Calculated properties

Task: estimate the DFT (r2SCAN) result for a random alloy of Co2Fe0.5Ta0.5Ga in Fm-3m, no. 225.
Answer: ΔE_f -0.28 eV/atom

Q: What does DFT (r2SCAN) give for La5Ti4O15 in P-3c1, no. 165?
A: The ΔE_f is -3.60 eV/atom.

Q: What does DFT (r2SCAN) give for a random alloy of Y0.5Sn0.5MgCu4 in F-43m, no. 216?
A: The ΔE_f is -0.15 eV/atom.

Q: What does r²SCAN+rVV10 give for a random alloy of Zn0.867Cr0.133Te in F-43m, no. 216?
A: The ΔE_f is -0.46 eV/atom.